crystal, space group, case, theory, remark, result, experimental value
ilmenite-type LiNbO3, "R-3, #148", "Sn substitutional on Nb, substitution level 1/8", r2SCAN, -, lattice constant a 5.226 Å; lattice constant c 14.21 Å; mean distance from the doped site to its 6 nearest neighbours 2.071 Å; change in volume per atom 0.561 %, -
rhombohedral β-CuCNS, -, "Ge substitutional on Cu, substitution level 1/16", r2SCAN, -, lattice constant a 3.823 Å; lattice constant c 16.51 Å; mean distance from the doped site to its nearest neighbour 1.903 Å; change in volume per atom 2.698 %, -
CaNiSb2, "P4/nmm, #129", "neutral Ca vacancy defect, 32-atom supercell, referenced to the pure elements", HSE06, doubtful: it includes the strain energy of another functional's geometry, defect formation energy 3.37 eV, -
K2CuVSe4, "Fddd, #70", -, HSE06, -, calculated band gap 1.93 eV, -
Sc3Zr2Co2, "C2/m, #12", -, HSE06, -, calculated band gap 0.00 eV, -
SnS2, "I-42d, #122", -, HSE06, -, energy of formation -0.36 eV/atom, "SnS2 (CdI2 type, P-3m1): formation enthalpy = -148 kJ/mol"
Mg3MnN3, "P-3, #147", "neutral interstitial Mg, 42-atom supercell, referenced to the pure elements", HSE06, doubtful: it includes the strain energy of another functional's geometry, defect formation energy 2.32 eV, -
V3Mo, "Cmcm, #63", "(110)-oriented surface, 9.8 Å thick film", SevenNet-l3i5 (machine-learned potential), -, surface energy 3.05 J/m2, -
double perovskite Sr2InNbO6, "P21/c, #14", "(010)-oriented surface, 5.8 Å thick film", r2SCAN, -, surface energy 1.10 J/m2, -
CsRu2As2, "I4/mmm, #139", "(101)-oriented surface, 15.5 Å thick film", MGGAC, -, work function 4.01 eV, -
LaGa2Ge2, P-3m1, -, r2SCAN, -, energy of formation -0.49 eV/atom, -
Sc3NiC4, "Immm, #71", "(100)-oriented surface, 6.8 Å thick film", PBEsol, -, work function 3.77 eV, -